zinc-blende GaP in F-43m, vacancy of Ga next to a vacancy of P, charge +2, spin 1, about Cs symmetry, nucleus: Ga with 4 P at 2.35 to 2.37 Å, 2.35 Å from the atom with the most spin by HSE06 (remark: the isotropic part lacks core polarization) -> principal ⁶⁹Ga hyperfine value (smallest in size) -23.7 MHz, principal ⁶⁹Ga hyperfine value (middle in size) -26.0 MHz, principal ⁶⁹Ga hyperfine value (largest in size) -27.6 MHz